## w-AlN with mutually compensating cation and nitrogen vacancies (2.08% and 2.08% of the respective sublattices), Al47N47 cell at its equilibrium lattice parameters
LDA results
unit-cell dimension a: 3.100 Å
cell parameter c: 4.948 Å